DFT results

r2SCAN+rVV10 predicts that the reaction O-H* + Si2Cl6 → O-Si(SiCl3)Cl2* + HCl (first ligand exchange; SiCl3 = trichlorosilyl) on hydroxylated α-Al2O3(0001), with 5.1 terminal OH and 5.1 bridging OH per nm² (1.37 nm² cell) (remark: so low a frequency is only rough) has a lower bound on the magnitude of the TS imaginary frequency of 87 cm-1.

r2SCAN+rVV10 predicts that the reaction O-SiH2Me* + H2O → O-SiHMe(OH)* + H2 (co-reactant's ligand exchange; following O-H* + SiH3Me → O-SiH2Me* + H2; the grafted Si is bonded to one O of the surface) on SiO2 (amorphous, OH coverage 4.1 nm⁻²) (slab area 1.45 nm² per cell) (remark: one patch of a glass that a learned potential made) has a lower bound on the magnitude of the TS imaginary frequency of 803 cm-1.